Simulation summary

7M weberite Ca₂Ta₂O₇ by revPBE => cell parameter a 12.908 angstrom, length of lattice vector b 7.498 angstrom, length of lattice vector c 43.241 angstrom, beta 95.69 deg
Cs₂Hg₆S₇ (P4₂nm) by rVV10 => cell parameter a 14.246 angstrom, length of lattice vector c 4.235 angstrom [observed: a = 13.958, c = 4.159 Å (tetragonal)]
AlB2-type YB₂ by optB86b-vdW => cell parameter a 3.289 angstrom, length of lattice vector c 3.849 angstrom [observed: a = 3.3 Å (AlB2 type)]
Cr23C6 (Fm-3m) by BLYP => cell parameter a 10.665 angstrom [observed: a = 10.659 Å (complex fcc)]